First-principles data

r2SCAN meta-GGA run on tungsten iron boride (W2FeB2) in Immm finished: avg. Bader charge (W) = 0.84 e, avg. Bader charge (Fe) = 0.04 e, avg. Bader charge (B) = -0.86 e
r2SCAN+U run on rubidium titanium oxide (RbTi4O8) in Cm finished: calculated energy gap = 0.4 eV